amorphous SiO2 with 1.4 free OH per nm², etch step (*O)Si(OH)3 + H2O(g) → *OH + Si(OH)4(g) (H2O breaking the last Si-O back bond; once the site has reacted with 2 H2O), at the Si that starts bonded to O at 1.61, O at 1.63, O at 1.63 and O at 1.63 Å, whose 1.63 Å bond breaks, 1.45 nm² cell by transition-state theory on HSE06-D3(BJ)//r²SCAN+rVV10 with a ωB97M-V cluster correction (remark: r2SCAN+rVV10 missed its lab check on barriers; one patch of a glass that a learned potential made; one site of one small amorphous model; the reference surface relaxed to a lower form; the surface is metastable, as it has a lower form) -> common logarithm of the rate in s⁻¹ per empty site for crossing the barrier from the gas at 1 Torr and 25 °C -15.1, common logarithm of the rate in s⁻¹ per empty site for crossing the barrier from the gas at 1 Torr and 250 °C -8.0, common logarithm of the rate in s⁻¹ per empty site for crossing the barrier from the gas at 1 Torr and 600 °C -4.1, log₁₀[k(25 °C)/s⁻¹] for reaction from the adsorbed complex -14.7, log₁₀[k(250 °C)/s⁻¹] for reaction from the adsorbed complex -3.4, log₁₀[k(600 °C)/s⁻¹] for reaction from the adsorbed complex 2.6